formula & system & method & remark & result \\
\hline
CH₂CCHCHCHCHCHCH on Al-terminated θ-CuAl₂(001) & - & optB88-vdW//rev-vdW-DF2 & the same calculation in rev-vdW-DF2 missed its lab check & E_f (vs. CH₄(g), H₂(g)) 7.57 eV \\
CH₃C(CH₃)CH₃* on Al-terminated RuAl(100) & - & RPBE//rev-vdW-DF2 & the same calculation in rev-vdW-DF2 missed its lab check & E_f (vs. CH₄(g), H₂(g)) 3.08 eV \\
CH₃CH(CH₃)NCH/Ni(111) adsorption system & - & optB88-vdW//rev-vdW-DF2 & the same calculation in rev-vdW-DF2 missed its lab check & E_f [CH₄(g)/NH₃(g)/H₂(g) reference] 2.72 eV \\
interstitial O in amorphous In-Ga-Zn oxide (In:Ga:Zn = 4:1:1) & at a site where it rests at charge 0 as a peroxide ion, with O bonded to In at 2.12 Å, Ga at 2.18 Å, and O bonded to Zn at 1.97 Å, In at 2.12 Å, Fermi level at the conduction band minimum, against ½O2 & HISS & a learned potential made the glass; not checked against measurements, and a related check on crystals missed; a single hole may be bound too weakly; one site in one model; includes a lasting rearrangement of the glass; a lower form of another sort isn't counted & formation energy of the defect in the -1 charge state -0.45 eV \\
Rh(CH₂CHCHCH₂)/Rh(211) adsorption system & - & r²SCAN+rVV10//rev-vdW-DF2 & the same calculation in rev-vdW-DF2 missed its lab check; the slab's lower magnetic state isn't used & E_f [reference phases: Rh(s), CH₄(g), H₂(g)] 2.61 eV \\
interstitial O near the interface of amorphous SiO2 on amorphous InGaZnO4 & 2.9 Å into the amorphous InGaZnO4 from interface 2, bonded to 2 O + 1 Zn at charge +2, bonded to 1 In + 1 Si + 2 Zn at charge -2, Fermi level at the VBM of amorphous InGaZnO4, against O2 molecules & r²SCAN & one site in one model; its depth differs with its charge; not checked against measurements & formation energy, charge state +1 0.40 eV; formation energy, charge state -1 1.82 eV \\
Ta(CH3NCH2)(N(CH3)2)4 adsorbed on N-terminated ε-TaN(10-11) & - & RPBE//rev-vdW-DF2 & the same calculation in rev-vdW-DF2 missed its lab check; some starts fell apart, so it may be short-lived & ΔE_form (ref. Ta(s), CH₄(g), NH₃(g), H₂(g)) 11.63 eV \\
SiHOC(CH₃)(CHC(CH₃)(O)) adsorbed on the Ir (111) facet & - & rev-vdW-DF2 & this method missed its lab check & E_f (vs. CH₄(g), H₂O(g), SiH₄(g), H₂(g)) 1.81 eV \\
N/Ru(0001) (EtCp precoverage 1.9 nm⁻²) & 1.59 nm² cell & r²SCAN+rVV10//rev-vdW-DF2 & the same calculation in rev-vdW-DF2 missed its lab check on clean surfaces & E_f (vs. NH₃(g), H₂(g)) -0.27 eV \\
vacant O site near the interface of (001)-oriented monoclinic HfO₂ on amorphous SiO₂ & 4.6 Å into the amorphous SiO2 from interface 2, at a site bonded to 2 Si, Fermi level at the VBM of monoclinic HfO2, against O2 molecules & r²SCAN & one site in one model; not checked against measurements & formation energy, charge state +1 4.89 eV; formation energy, charge state 0 5.34 eV \\
H_i defect in amorphous In-Zn oxide, cation ratio In:Zn = 2:1 & mean over sites, Fermi level at the conduction band minimum, against ½H2 & HSE & a learned potential made the glass; not checked against measurements; some of its traps are shallow in r2SCAN, and may ionise in a larger cell & formation energy of the defect in the -1 charge state 0.81 eV; formation energy in charge state -1 (hydride configurations only for charge -1) 1.40 eV \\
near-interfacial H_i defect in an a-HfO₂/a-In₃GaZn₂O₈ stack & 6.2 Å into the amorphous HfO2 from interface 2, bonded to 1 O at charge +1, bonded to 3 Hf at charge -1, Fermi level at the VBM of amorphous In3GaZn2O8, against H2 molecules & r²SCAN & one site in one model; not checked against measurements & formation energy, charge state +1 -2.32 eV; formation energy, charge state -1 3.62 eV \\
SiOCH(CH2N(CH3)2)(CH3) adsorbed on Ni/Si-terminated NiSi(010) (axes b < a < c) & - & optB88-vdW//rev-vdW-DF2 & the same calculation in rev-vdW-DF2 missed its lab check & formation energy, gas references CH₄, NH₃, H₂O, SiH₄ and H₂ 2.10 eV \\
an interstitial H2 molecule in amorphous In-Zn oxide (In:Zn = 1:2) & mean over sites beside voids, Fermi level at the conduction band minimum, against H2 gas & HISS & a learned potential made the glass; not checked against measurements & energy of formation at charge 0 with H₂ remaining intact 0.31 eV \\
Ni(cyclo[C(CHCH3)CHCHCHCH])(EtCp) adsorbed on Si-terminated NiSi2(111) & - & optB88-vdW//rev-vdW-DF2 & the same calculation in rev-vdW-DF2 missed its lab check & E_f [reference phases: Ni(s), CH₄(g), H₂(g)] 13.36 eV \\
AlHCp adsorbed on Al/Rh-terminated RhAl(110) & - & RPBE//rev-vdW-DF2 & the same calculation in rev-vdW-DF2 missed its lab check; some starts fell apart, so it may be short-lived & E_f [reference phases: Al(s), CH₄(g), H₂(g)] 5.74 eV \\
fluorine substituting for oxygen in amorphous gallium zinc oxide with Ga:Zn = 1:1 & at an O site originally bonded to Ga at 1.91 Å, Zn at 1.98 Å, Zn at 2.00 Å, Zn at 2.02 Å, Fermi level at the conduction band minimum, against ½F2 and ½O2 & HSE & a learned potential made the glass; not checked against measurements; one site in one model & formation energy of the defect in the +1 charge state -0.58 eV; formation energy of the defect in the -1 charge state 0.82 eV \\
nitrogen incorporated in place of oxygen in an amorphous oxide of In, Ga and Zn in the atomic ratio 1:3:2 & at an O site originally bonded to Ga at 1.79 Å, Zn at 1.94 Å, Zn at 2.10 Å, In at 2.41 Å, Fermi level at the conduction band minimum, against ½N2 and ½O2 & r²SCAN & a learned potential made the glass; not checked against measurements, and a related check on crystals missed; a single hole may be bound too weakly; one site in one model & formation energy of the defect in the 0 charge state 4.72 eV \\
cyclo[CH(SiCl)CHCHCHCH] adsorbed on Si-terminated PtSi(011) (axes b < a < c) & - & rev-vdW-DF2 & this method missed its lab check & E_f (vs. HCl(g), SiH₄(g), CH₄(g), H₂(g)) 3.17 eV \\
C adatom on the Al-terminated (110) surface of Al₃Ti & - & r²SCAN+rVV10//rev-vdW-DF2 & the same calculation in rev-vdW-DF2 missed its lab check & E_f (vs. CH₄(g), H₂(g)) 2.34 eV \\
Mo(CO)(NO) adsorbed on Mo(321) & - & rev-vdW-DF2 & this method missed its lab check; some starts fell apart, so it may be short-lived & formation energy w.r.t. Mo(s) + CH₄(g) + H₂O(g) + NH₃(g) + H₂(g) 1.04 eV \\
interstitial N₂ molecule in amorphous In-Ga-Zn oxide (In:Ga:Zn = 1:4:1) & at a site beside a void where it rests at charge 0 as an N2 molecule, with N bonded to no metal, and N bonded to In at 2.48 Å, Fermi level at the conduction band minimum, against N2 gas & r²SCAN & a learned potential made the glass; not checked against measurements; without dispersion; one site in one model & formation energy of the defect in the 0 charge state 1.36 eV \\
SiHCH₃ on Co/Si-terminated CoSi₂(110) & - & optB88-vdW//rev-vdW-DF2 & the same calculation in rev-vdW-DF2 missed its lab check & E_f [CH₄(g)/SiH₄(g)/H₂(g) reference] -0.48 eV \\
PH2 adsorbed on Si-terminated MnP-type RhSi(011) (axes b < a < c) & - & r²SCAN+rVV10//rev-vdW-DF2 & the same calculation in rev-vdW-DF2 missed its lab check & E_f (vs. PH₃(g), H₂(g)) -1.23 eV \\